Simulation summary

α-cristobalite SiO2(101) with single silanols (one OH per surface Si) at 4.9 per nm², reaction O-Y(C5H5)2* + O3 → O-Y(C5H5)(C5H5O3)* (oxidant's insertion; following O-H* + YCp3 → O-Y(C5H5)2* + CpH; the grafted Y is bonded to one O and one OH of the surface), 1.63 nm² supercell
functional: r2SCAN+rVV10
remark: not checked against measurements
adsorption energy prior to reaction, negative for binding: -0.62 eV
reaction energy relative to the separated reactants: -1.17 eV